Calculated properties

r2SCAN+rVV10 predicts that a cluster of 4 Sb atoms on the 2×1-reconstructed Si(100) surface with one H adsorbed on each dimer atom (lowest-energy 3D or upright configuration) has a minimum intra-cluster Sb-Sb bond length of 2.82 angstrom, a shortest bond length to surface H of 3.05 angstrom, a net atomic charge summed over the cluster, Bader method of 0.07 e, a cluster net spin magnetic moment from Hirshfeld analysis of 0.0 μ_B and a cluster–support adhesion energy, E_adh (gas-phase cluster fixed in the adsorbed geometry as reference, positive for binding) of 0.41 eV.

PBEsol gives an adsorbed antimony cluster of 2 atoms on clean RuO2(110) (lowest-energy 3D or upright configuration) (remark: the slab's magnetism may be an artefact) a minimum intra-cluster Sb-Sb bond length of 2.57 angstrom, a shortest bond length to surface O of 2.09 angstrom, a net atomic charge summed over the cluster, Bader method of 0.65 e, a cluster net spin magnetic moment from Hirshfeld analysis of 0.6 μ_B and a cluster–support adhesion energy, E_adh (gas-phase cluster fixed in the adsorbed geometry as reference, positive for binding) of 1.27 eV.

r2SCAN+rVV10 predicts that a 4-atom Sb cluster on monolayer 1T-SnS2 (lowest flat-lying form) (remark: the flat form isn't level) has a minimum intra-cluster Sb-Sb bond length of 2.77 angstrom, a shortest bond length to surface S of 3.59 angstrom, a net atomic charge summed over the cluster, Bader method of 0.24 e, a cluster net spin magnetic moment from Hirshfeld analysis of 0.2 μ_B and a cluster–support adhesion energy, E_adh (gas-phase cluster fixed in the adsorbed geometry as reference, positive for binding) of 0.64 eV.

r2SCAN+rVV10 gives a 2-atom antimony cluster on oxygen-covered W(110) (1/2 monolayer, three-fold hollows, 2×1) (most stable horizontal arrangement) a minimum intra-cluster Sb-Sb bond length of 2.91 angstrom, a shortest bond length to surface W of 2.75 angstrom, a net atomic charge summed over the cluster, Bader method of -0.05 e, a cluster net spin magnetic moment from Hirshfeld analysis of 0.0 μ_B and a cluster–support adhesion energy, E_adh (gas-phase cluster fixed in the adsorbed geometry as reference, positive for binding) of 4.63 eV.